DFT results

## C7H14ClNO6 (#2)
r2SCAN+rVV10 results
distance to the next valence band: 0.01 eV

## Li2InSbS4 (#10)
r2SCAN meta-GGA results
distance to the next valence band: 1.28 eV

## C6H17Cl3GeO2P2 (#2)
r2SCAN+rVV10 results
distance to the next valence band: 0.67 eV

## SrZnOS (#62)
r2SCAN meta-GGA results
distance to the next valence band: 0.00 eV

## La3As2O7Br (#136)
r2SCAN meta-GGA results
distance to the next valence band: 0.22 eV

## ZrTiNi2Sn2 (Pm)
r2SCAN meta-GGA results
distance to the next valence band: 0.00 eV

## RbK2Sn2Br7 (#44)
r2SCAN+rVV10 results
distance to the next valence band: 0.41 eV

## C12H11BrO2 (P21)
r2SCAN+rVV10 results
distance to the next valence band: 0.05 eV

## NaScPo2 (R-3m)
r2SCAN+rVV10 results
distance to the next valence band: 0.00 eV

## C22H18CdN8O8 (#2)
r2SCAN+rVV10 results
distance to the next valence band: 0.00 eV

## C18H16ClNO (#4)
r2SCAN+rVV10 results
distance to the next valence band: 0.00 eV

## K4La3BiS8 (#166)
r2SCAN+rVV10 results
distance to the next valence band: 0.24 eV